HSE06 run on V_O near the m-HfO2(001)/a-SiO2 interface, 4.8 Å into the amorphous SiO2 from interface 1, at a site bonded to 2 Si (remark: one site in one model; a metastable level; this method missed its lab check) finished: vertical level above valence band of monoclinic HfO2 (charge +2 to +1) = 4.54 eV, relaxation energy after the vertical transition (charge +2 to +1) = 2.72 eV, mass-weighted displacement ΔQ between the charge states (+2/+1) = 10.5 amu^½ Å